According to DFT-r2SCAN, Zn<sub>2</sub>InAl<sub>3</sub>O<sub>8</sub> [Cm, monoclinic] (remark: doubtful: it includes the strain energy of another functional's geometry) has an E<sub>form</sub> of -2.50 eV per atom.

At the DFT-PBE level, Ge<sub>2</sub>Sn<sub>3</sub>O<sub>10</sub> [Cmmm, orthorhombic] shows an E<sub>form</sub> of -1.57 eV per atom.

According to PET-OMat-S (machine-learned potential), RuPtPd<sub>2</sub>Si<sub>4</sub> [Pm, monoclinic] has an E<sub>form</sub> of -0.60 eV per atom.

According to MACE-MPA-0 (machine-learned potential), Pb<sub>3</sub>HfTi<sub>2</sub>O<sub>9</sub> [Pm, monoclinic] has an E<sub>form</sub> of -2.55 eV per atom.